Computed values

- amorphous InGaZnO4, O atom (bonded to 2 In and 1 Ga; to 2 In, 1 Ga and 1 Zn without the defect; 2.88 Å from the defect) at an O vacancy holding one H (charge +1; as H on metal; the missing O was bonded to 1 In, 2 Ga and 1 Zn; nearest metals Zn at 2.0 Å, Ga at 2.2 Å, In at 2.3 Å, Zn at 3.3 Å and Ga at 3.4 Å): HSE06 on r2SCAN geometries (remark: such values missed their lab check; a learned potential made the glass; includes a lasting rearrangement of the glass; the sign means little, as η is near 1) ¹⁷O quadrupole coupling constant (C_Q) -2.45 MHz